DFT results

Ag2SbAlS4 (I-4) by BEEF-vdW (remark: without LO-TO splitting) => highest zone-center phonon 387 cm⁻¹
Sr5MgS6 (C2/m), in the Ca5MgS6 lattice by PBEsol (remark: without LO-TO splitting) => highest zone-center phonon 308 cm⁻¹
TiNb5 (C2/m) by r2SCAN (remark: without LO-TO splitting) => highest zone-center phonon 207 cm⁻¹
Cs3KLi2P2 (Pm) by r2SCAN (remark: without LO-TO splitting) => highest zone-center phonon 513 cm⁻¹